crystal	case	theory	remark	result
amorphous InGaZnO4 of low density (5.24 g/cm³)	O vacancy with one H 3.9 Å away (charge 0; as H on metal; the missing O was bonded to 1 In, 2 Ga and 1 Zn; the metals nearest to the vacant site are In at 2.0 Å, Zn at 2.3 Å, Zn at 2.4 Å, In at 2.6 Å and Zn at 3.5 Å)	HSE	not checked against measurements; a learned potential made the glass; it may ionize in a larger cell	E(q) − [E(q+1) + E(q−1)]/2 (positive means charge state q is never stable) 0.94 eV
amorphous indium-zinc oxide (1:2 In:Zn)	O vacancy (charge +1; the missing O was bonded to 2 In and 1 Zn; nearest metals Zn at 1.7 Å, In at 2.1 Å, In at 2.1 Å, Zn at 2.9 Å and Zn at 3.2 Å)	HSE	not checked against measurements; a learned potential made the glass	E(q) − [E(q+1) + E(q−1)]/2 (positive means charge state q is never stable) 1.30 eV
amorphous InGaZnO_x (In/Ga/Zn molar ratio 1/3/6)	O vacancy holding one H (charge 0; as H on metal; the missing O was bonded to 1 Ga and 3 Zn; nearest metals Zn at 1.6 Å, Ga at 1.8 Å, Zn at 2.2 Å, Zn at 2.7 Å and Zn at 3.5 Å)	HSE	not checked against measurements; a learned potential made the glass	E(q) − [E(q+1) + E(q−1)]/2 (positive means charge state q is never stable) 0.66 eV
amorphous In-Zn oxide (In:Zn = 1:3)	interstitial H (charge 0; as H on metal; nearest metals Zn at 1.7 Å, Zn at 1.8 Å, Zn at 2.8 Å, Zn at 2.9 Å and In at 2.9 Å)	HSE	not checked against measurements; a learned potential made the glass; the structure isn't a minimum in HSE06	negative-U indicator E(q) − [E(q+1) + E(q−1)]/2, positive if this form is never stable, counting only the hydride at -1 2.01 eV